MoTe2, sheet, two layers, turned 180°, Te over a hollow by HSE06@PBE (remark: doubtful: the step to a band edge, which was taken from another method's bands, may not hold here) -> calculated band gap 1.5 eV
PbSe, sheet by HSE06@PBE -> calculated band gap 2.7 eV
Ni2PtIrGeSi3 (space group Pm), (1+1) SL by GGA-PBEsol -> calculated band gap 0.0 eV
SnSTe, sheet, bilayer, 0° twist, Te atop Te by r2SCAN+D3(BJ) -> calculated band gap 0.0 eV
NbMoSe4 (niobium molybdenum selenide) (space group P-6m2) by TPSS -> calculated band gap 0.0 eV
ordered Hf0.5Zr0.5Cl4 (space group P-1), (2+2) SL by HSE06@PBE -> calculated band gap 5.2 eV
Pb4GeCSn2 (space group P-4m2), (1+1) SL by GGA-PBEsol -> calculated band gap 0.0 eV
ZnCd3S2TeSe (space group Pm), (2+2) SL by WC -> calculated band gap 0.3 eV